Computed values

| Compound | Space group | Case | Method | Remark | Result |
|---|---|---|---|---|---|
| Nb2Ir3Pt3 | Fmmm | - | MACE-MPA-0 (machine-learned potential) | - | heat of formation -0.56 eV atom⁻¹ |
| SrNiSi | #129 | -0.5% (001) biaxial strain | HSE06 | - | calculated E_gap 0.00 eV |
| Ti4N2PSe | #187 | - | vdW-DF3-opt2 | - | electronic DOS in a window of about ±0.2 eV centered on the Fermi energy 0.384 states/eV per atom |
| Ag3Al5 | P-6m2 | - | HSE06 | doubtful | electronic DOS in a window of about ±0.2 eV centered on the Fermi energy 0.280 states/eV per atom |
| Y2Ni2Ga | #71 | +0.75% (001) biaxial strain | r2SCAN | - | electronic DOS in a window of about ±0.2 eV centered on the Fermi energy 0.621 states/eV per atom; strain energy 0.970 meV atom⁻¹; mean biaxial stress (tension positive) 1.107 GPa |
| CdZn5S4Te2 | #8 | - | PBEsol | - | Debye temperature derived from elastic moduli 268.8 K |
| Sc2HfRh2 | #164 | - | PBEsol+DMFT | - | maximum long-time d-shell magnetic moment in the paramagnetic phase 0.000 Bohr magnetons; maximum short-time (τ = 0) d-shell moment 1.196 Bohr magnetons; mass enhancement factor 1.012 |
| Sr4P3N | #8 | - | HSE06 | - | cell volume per atom 31.5 Å³ per atom |